DFT results

crystal, case, theory, remark, "Ru 3d5/2 binding energy (referenced to the Fermi level, calibrated to one measured line) [eV]", Ru 3d5/2 binding energy shift relative to the substrate peak [eV]
bare Ru(0001), "surface Ru atom (bonded to 9 Ru, and to N of the adsorbate; level with the adsorbate-free surface's top heavy atom; one of 2 alike) beside the adsorbed product of the step SiMe3* → SiMe2* + Me* (earlier: SiMe3(NMe2) dissociates at its bond to NMe2), coverage 0.99 per nm²", RPBE ΔSCF on r2SCAN+rVV10 geometries, "its lab check passed, but had no case like this; the product may have lower forms", 279.80, -0.19